cubic In2O3, N-Si pair (N_O–Si_In), charge +3, spin 1/2, on the In site with 6 O at a mean 2.19 Å, about C1 symmetry, nucleus: In with 5 O at 2.12 to 2.15 Å, 3.0 Å from the atom with the most spin by PBEsol on HSE06 geometries => indium-115 quadrupole coupling constant eQV_zz/h 231 MHz, site spin magnetisation (Voronoi-cell integration) 0.002 electrons
InGaZnO4 (P2/m), vacancy of In, Ga and Zn ordered in rows, charge -2, spin 1/2, on the In site with 6 O at a mean 2.19 Å, about Cs symmetry, nucleus: In with 6 O at 2.13 to 2.23 Å, 5.07 Å from the atom with the most spin, mean of 2 alike by HSE06 (remark: the sign means little, as η is near 1) => indium-115 quadrupole coupling constant eQV_zz/h 153 MHz, η_EFG 0.97